* low-density amorphous InGaZnO4 (4.75 g/cm³), O atom (bonded to 1 Ga and 3 Zn at 1.90 to 2.07 Å), defect-free quenched configuration #6: LAK on r2SCAN geometries (remark: such values missed their lab check; a learned potential made the glass) nuclear quadrupole coupling constant C_Q of ¹⁷O -3.12 MHz
* amorphous 1:1:4 indium-gallium-zinc oxide, O atom (bonded to 1 In, 1 Ga and 2 Zn; 3.25 Å from the defect) at an O vacancy (charge 0; the missing O was bonded to 4 Zn; nearest metals Zn at 1.5 Å, Zn at 1.8 Å, Zn at 1.9 Å, Zn at 2.8 Å and Zn at 3.3 Å): DFT-r2SCAN (remark: such values missed their lab check; a learned potential made the glass) nuclear quadrupole coupling constant C_Q of ¹⁷O -2.81 MHz, η_Q 0.45
* amorphous In-Ga mixed oxide with a molar In-to-Ga ratio of 1:5, O atom (bonded to 3 Ga; 2.90 Å from the defect) at interstitial H (charge -1; as H on metal; nearest metals Ga at 1.6 Å, Ga at 2.6 Å, Ga at 3.1 Å, Ga at 3.2 Å and Ga at 3.3 Å): DFT-r2SCAN (remark: such values missed their lab check; a learned potential made the glass; usually not the lowest form at this charge) nuclear quadrupole coupling constant C_Q of ¹⁷O 4.58 MHz, η_Q 0.25
* amorphous In-Ga-Zn oxide (In:Ga:Zn = 4:2:3), O atom (bonded to 1 In, 1 Ga and 2 Zn at 1.92 to 2.10 Å), defect-free, quenched sample 5: DFT-r2SCAN (remark: such values missed their lab check; a learned potential made the glass; the sign means little, as η is near 1) nuclear quadrupole coupling constant C_Q of ¹⁷O 1.45 MHz, η_Q 0.94
* amorphous In-Zn mixed oxide with a molar In-to-Zn ratio of 2:1, O atom (bonded to 4 In; 3.62 Å from the defect) at interstitial H (charge -1; as a hydroxyl; nearest metals Zn at 2.6 Å, In at 2.7 Å, In at 2.8 Å, Zn at 2.9 Å and In at 3.1 Å): HSE06 on r2SCAN geometries (remark: such values missed their lab check; a learned potential made the glass; it may ionize in a larger cell; metals trap two of the electrons, and in HSE06 such forms are almost never as stable as charge +1) nuclear quadrupole coupling constant C_Q of ¹⁷O -1.74 MHz
* amorphous In-Ga-Zn oxide (In:Ga:Zn = 3:1:2), O atom (bonded to 3 In and 1 Ga; 2.73 Å from the defect) at interstitial H (charge -1; as H on metal; nearest metals In at 1.8 Å, Ga at 2.2 Å, Zn at 2.3 Å, In at 3.1 Å and In at 3.3 Å): LAK on r2SCAN geometries (remark: such values missed their lab check; a learned potential made the glass; usually not the lowest form at this charge) nuclear quadrupole coupling constant C_Q of ¹⁷O -3.16 MHz
* amorphous 3:1:1 indium-gallium-zinc oxide, O atom (bonded to 2 In and 1 Zn; 3.27 Å from the defect) at an O vacancy holding one H (charge +1; as H on metal; the missing O was bonded to 2 In and 1 Zn; nearest metals In at 1.9 Å, In at 2.2 Å, Zn at 3.0 Å, Ga at 3.2 Å and In at 3.7 Å): LAK on r2SCAN geometries (remark: such values missed their lab check; a learned potential made the glass; includes a lasting rearrangement of the glass) nuclear quadrupole coupling constant C_Q of ¹⁷O 4.71 MHz
* amorphous In-Ga-Zn oxide (In:Ga:Zn = 1:3:6), O atom (bonded to 1 In, 1 Ga and 1 Zn; 2.64 Å from the defect) at an O vacancy holding two H (charge 0; as two H on metals; the missing O was bonded to 1 In, 1 Ga and 1 Zn; nearest metals Ga at 2.2 Å, Zn at 2.2 Å, In at 2.3 Å, Zn at 3.3 Å and Zn at 3.5 Å): DFT-r2SCAN (remark: such values missed their lab check; a learned potential made the glass) nuclear quadrupole coupling constant C_Q of ¹⁷O 4.56 MHz, η_Q 0.74
* amorphous In-Ga-Zn oxide (In:Ga:Zn = 1:3:2), O atom (bonded to 1 In, 1 Ga and 1 Zn; to 1 In, 1 Ga and 2 Zn without the defect; 3.18 Å from the defect) at an O vacancy (charge 0; the missing O was bonded to 2 In and 1 Ga; nearest metals Ga at 1.6 Å, In at 1.7 Å, In at 2.2 Å, Zn at 2.7 Å and Ga at 2.7 Å): DFT-r2SCAN (remark: such values missed their lab check; a learned potential made the glass) nuclear quadrupole coupling constant C_Q of ¹⁷O 4.63 MHz, η_Q 0.63
* amorphous 1:1:2 indium-gallium-zinc oxide, O atom (bonded to 4 Zn; 3.32 Å from the defect) at interstitial H (charge -1; as a hydroxyl; nearest metals Ga at 2.3 Å, Zn at 2.4 Å, Zn at 2.5 Å, Zn at 2.5 Å and In at 3.1 Å): HSE06 on r2SCAN geometries (remark: such values missed their lab check; a learned potential made the glass; it may ionize in a larger cell; metals trap two of the electrons, and in HSE06 such forms are almost never as stable as charge +1; the sign means little, as η is near 1) nuclear quadrupole coupling constant C_Q of ¹⁷O 2.29 MHz
* amorphous In-Ga mixed oxide with a molar In-to-Ga ratio of 2:1, O atom (bonded to 4 In; 2.89 Å from the defect) at interstitial H (charge -1; as a hydroxyl; nearest metals Ga at 2.4 Å, In at 2.6 Å, In at 2.6 Å, Ga at 2.8 Å and In at 2.9 Å): HSE06 on r2SCAN geometries (remark: such values missed their lab check; a learned potential made the glass; metals trap two of the electrons, and in HSE06 such forms are almost never as stable as charge +1) nuclear quadrupole coupling constant C_Q of ¹⁷O -2.18 MHz
* Ga2O3 in the amorphous state, O atom (bonded to 3 Ga; 3.15 Å from the defect) at interstitial H (charge -1; as H on metal; nearest metals Ga at 1.6 Å, Ga at 2.1 Å, Ga at 2.8 Å, Ga at 2.8 Å and Ga at 3.5 Å): DFT-r2SCAN (remark: such values missed their lab check; a learned potential made the glass; usually not the lowest form at this charge) nuclear quadrupole coupling constant C_Q of ¹⁷O 5.74 MHz, η_Q 0.35
* amorphous In2O3, O atom (bonded to 4 In; 2.87 Å from the defect) at an O vacancy holding two H (charge 0; as two H on metals; the missing O was bonded to 4 In; nearest metals In at 2.0 Å, In at 2.1 Å, In at 2.9 Å, In at 3.2 Å and In at 3.6 Å): LAK on r2SCAN geometries (remark: such values missed their lab check; a learned potential made the glass; the structure isn't a minimum in HSE06) nuclear quadrupole coupling constant C_Q of ¹⁷O 1.94 MHz
* amorphous In-Ga-Zn oxide (In:Ga:Zn = 2:1:1), O atom (bonded to 2 In, 1 Ga and 1 Zn; 3.19 Å from the defect) at an O vacancy (charge +2; the missing O was bonded to 2 In and 2 Zn; nearest metals Zn at 2.2 Å, Zn at 2.4 Å, In at 2.5 Å, In at 2.7 Å and Ga at 2.9 Å): HSE06 on r2SCAN geometries (remark: such values missed their lab check; a learned potential made the glass; includes a lasting rearrangement of the glass) nuclear quadrupole coupling constant C_Q of ¹⁷O 4.11 MHz